Computed values

Crystal, Space group, System, Method, Remark, Result
IrCuCdGa, I-4m2, at the lattice parameters of IrCuZnGa, r²SCAN, -, electronic DOS in a window of about ±0.2 eV centered on the Fermi energy 0.300 states/eV per atom; average Fermi velocity 7.748 10⁵ m/s
PtPd3Ga4, R3, -, HSE, -, electronic DOS in a window of about ±0.2 eV centered on the Fermi energy 0.182 states/eV per atom
PtLi8, I4/mmm, -, HSE, -, electronic DOS in a window of about ±0.2 eV centered on the Fermi energy 0.317 states/eV per atom
Ta2TiMoSi4, Pmm2, +1% uniaxial strain along [010], HISS, -, electronic DOS in a window of about ±0.2 eV centered on the Fermi energy 0.299 states/eV per atom; E_strained − E_unstrained 1.514 meV/atom; applied uniaxial stress (σ > 0 for tension) 2.675 GPa
fluorite-type PbO2, -, -, GGA-PBEsol, -, electronic DOS in a window of about ±0.2 eV centered on the Fermi energy 0.288 states/eV per atom; average Fermi velocity 2.150 10⁵ m/s
Ta4IrRhCo2, Amm2, at the lattice parameters of Zr4IrRhCo2, HISS, -, electronic DOS in a window of about ±0.2 eV centered on the Fermi energy 0.393 states/eV per atom; spin polarization P close to the Fermi level 36.70 %; largest atomic spin magnetic moment 1.947 μ_B
In3Se4, R-3m, -, r²SCAN, -, electronic DOS in a window of about ±0.2 eV centered on the Fermi energy 0.154 states/eV per atom
W3Mo4, Fmm2, at 2 GPa, r²SCAN, -, electronic DOS in a window of about ±0.2 eV centered on the Fermi energy 0.519 states/eV per atom
CrFe3Se4, P-43m, -, OFR2, doubtful, electronic DOS in a window of about ±0.2 eV centered on the Fermi energy 0.937 states/eV per atom; spin polarization P close to the Fermi level -95.39 %; largest atomic spin magnetic moment 3.045 μ_B
FeCoNi2B4, Pm, "uniaxial [100] strain of +3%, laterally clamped", DFT-LDA, -, electronic DOS in a window of about ±0.2 eV centered on the Fermi energy 0.470 states/eV per atom
NdSb2O4Cl, P4/mmm, -, GGA-PBEsol, "doubtful: the average over energy may be far from the value at the Fermi level itself, and can even change the other way", electronic DOS in a window of about ±0.2 eV centered on the Fermi energy 0.777 states/eV per atom
SrMgZnSb2, Cmc21, -, GGA-PBEsol, -, electronic DOS in a window of about ±0.2 eV centered on the Fermi energy 0.058 states/eV per atom